Formula & Space group & Case & Theory & Remark & Result \\
\hline
rhombohedral ordered Ga₀.₅Al₀.₅Sb & R3m & Cd incorporated on the Ga sublattice (Cd_Ga), 1 in 7 & TPSS & doubtful: it includes the strain energy of another functional's geometry & substitution energy 0.77 eV \\
orthorhombic CaAg & Cmcm & - & r2SCAN & - & density of states within about 0.2 eV of the Fermi level 0.563 states/eV per atom; mean Fermi velocity 5.856 10⁵ m/s \\